First-principles data

Task: estimate the rev-vdW-DF2 result for an ordered monolayer of the thiol C10H5F17S (R-SH → RS* + ½ H2, R = 1H,1H,2H,2H-perfluorodecyl) on bare Ni(111) (3.21 molecules per nm², 1 per cell) (remark: not checked against measurements).
Answer: reaction energy per molecule (from the uncoated surface and the gas, negative if favourable) -2.42 eV, reaction energy per area (from the uncoated surface and the gas, negative if favourable) -7.8 eV/nm² and work function of the uncoated surface 5.38 eV